Computed values

r2SCAN on HSE06 geometries predicts that Si on Hf's site next to interstitial Cu in monoclinic HfO2 (P21/c) (charge 0, spin 1/2, about C1 symmetry, nucleus: Hf with 7 O at 2.04 to 2.24 Å, 5.13 Å from the atom with the most spin) has a N↑ − N↓ in the atom's Voronoi cell of 0.006 electrons.